[BEEF-vdW on rev-vdW-DF2 geometries] bare Cu(100), ordered monolayer of the carboxylic acid C9H18O2 (R-COOH → RCOO* + ½ H2, R = octyl), 3.94 molecules per nm², 1 per cell (remark: not checked against measurements): energy change per molecule on reaction of the gas with the uncoated surface (negative if energy is released) = -1.03 eV, work function of the bare surface = 4.73 eV
[BEEF-vdW on rev-vdW-DF2 geometries] clean α-Al2O3(0001) surface, ordered monolayer of the thiol C12H10S (R-SH → RS* + H*, R = biphenyl-4-yl, H* on a surface anion), packing density 3.41 molecules/nm², 2 per supercell (remark: not checked against measurements): energy change per molecule on reaction of the gas with the uncoated surface (negative if energy is released) = -1.56 eV